Simulation summary

| Crystal | Case | Functional | Remark | Reverse activation barrier from the separately adsorbed products [eV] |
|---|---|---|---|---|
| the reaction Si2H6* + Cl* → SiH3SiH2* + HCl* on Co/Si-terminated CoSi(100) precovered with 8.5 Cl per nm² | 1.17 nm² cell | optB88-vdW//rev-vdW-DF2 | the same calculation in rev-vdW-DF2 missed its lab check on clean surfaces' barriers; the surface itself rearranges; the layer rearranges into a higher form than its reference, and a lower one may exist | 1.19 |